{"formula": "Ca(BF4)2", "sg": "C2/m", "xc": "r2SCAN", "vibrational frequency with the highest IR intensity [1/cm]": 967, "maximum IR mode intensity [km/mol]": 1472, "total intensity of the IR-active modes [km/mol]": 4959, "frequency of the highest polar LO mode [1/cm]": 1284}
{"formula": "CsFe(HPO4)F2", "sg": "C2221", "xc": "r2SCAN+U and HSE06", "elastic stiffness constant C44 [GPa]": 26.1, "elastic stiffness constant C55 [GPa]": 34.6, "elastic stiffness constant C66 [GPa]": 20.9}
{"formula": "rhombohedral LaGaO3", "sg": "R-3c", "xc": "r2SCAN", "direction-averaged coefficient of linear thermal expansion (CLTE) at 300 K [ppm/°C]": 9.4, "mean CLTE, 300 K to 1000 K [ppm/°C]": 10.8, "fully quasi-harmonic thermal expansion coefficient at 300 K [ppm/°C]": 10.0, "Gruneisen constant at 300 K": 1.82, "thermal pressure coefficient at 300 K [MPa/K]": 5.1, "ZPE-induced relative change in equilibrium volume [% of volume]": 0.72, "lab value": "LaGaO3 (orthorhombic perovskite, Pnma): linear thermal expansion coefficient 10 10⁻⁶/K"}
{"formula": "Na3GaB4O9", "sg": "P21/m, No. 11", "case": "at 300 K", "xc": "r2SCAN", "κ_L ∥ a (within one 100 nm grain) [W/mK]": 1.6, "κ_L ∥ b (within one 100 nm grain) [W/mK]": 2.6, "lattice thermal conductivity along the c axis within a single 100 nm grain [W/mK]": 2.7}
{"formula": "BiAuO3", "sg": "Pnma, No. 62", "case": "at 300 K", "xc": "r2SCAN+rVV10", "median group velocity of heat-carrying phonons along the direction of lowest thermal conductivity [km s⁻¹]": 1.1, "median τ_ph (heat carriers, lowest-κ direction) [ps]": 18}
{"formula": "Ba8FeNb6O24", "sg": "C2/m, No. 12", "xc": "r2SCAN+U", "remark": "has imaginary modes; without LO-TO splitting", "top zone-centre optical mode [1/cm]": 851}
{"formula": "Gd2Zr2O7", "sg": "Fd-3m, No. 227", "xc": "r2SCAN", "remark": "without LO-TO splitting", "top zone-centre optical mode [1/cm]": 769}
{"formula": "α-Ga2O3", "case": "at 300 K", "xc": "r2SCAN", "frequency below which phonons contribute 50% of κ_L [1/cm]": 87, "frequency below which phonons contribute 90% of κ_L [1/cm]": 237}
{"formula": "Rb2NaTmCl6", "sg": "Fm-3m", "xc": "r2SCAN+rVV10", "remark": "has imaginary modes; without LO-TO splitting", "top zone-centre optical mode [1/cm]": 312}
{"formula": "Sr2Ca2SbAsO", "sg": "I4mm, No. 107", "case": "at 300 K", "xc": "r2SCAN+rVV10", "frequency below which phonons contribute 50% of κ_L [1/cm]": 54, "frequency below which phonons contribute 90% of κ_L [1/cm]": 208}
{"formula": "GdZnPO", "sg": "R-3m, No. 166", "case": "at 600 K", "xc": "r2SCAN", "phononic part of the thermal conductivity [W/mK]": 4.0, "κ_L (isotopically pure) [W/mK]": 4.0, "κ_lat (grain size 100 nm) [W/mK]": 2.7, "lattice heat diffusivity [mm²/s]": 1.7, "C_V [MJ/(m³ K)]": 2.38, "specific-heat-weighted anharmonic phonon linewidth in percent of frequency": 4.1}
{"formula": "BaZnSnS4", "sg": "Fdd2, No. 43", "xc": "r2SCAN+rVV10 and r2SCAN", "longitudinal e_max [C/m2]": 0.03, "longitudinal piezoelectric d constant maximised over direction [pC/N]": 0.6, "largest shear piezoelectric strain coefficient [pC/N]": 1.9, "hydrostatic charge coefficient d_h (absolute value) [pC/N]": 0.2, "maximum longitudinal piezoelectric voltage coefficient g_33* [mV m/N]": 7.8, "highest thickness coupling coefficient k_t² [%]": 0.0}